Task: estimate the r2SCAN meta-GGA result for LaPt2Ga2 (I4/mmm).
Answer: volume-normalized absorption cross section of a small nanosphere in water (400–700 nm) 21 μm²/μm³ and volume-normalized absorption cross section of a small nanosphere in water (700–1350 nm) 5.6 μm²/μm³

Task: estimate the r2SCAN meta-GGA result for Y4P3Se (I4/mmm).
Answer: volume-normalized absorption cross section of a small nanosphere in water (400–700 nm) 9.8 μm²/μm³ and volume-normalized absorption cross section of a small nanosphere in water (700–1350 nm) 15 μm²/μm³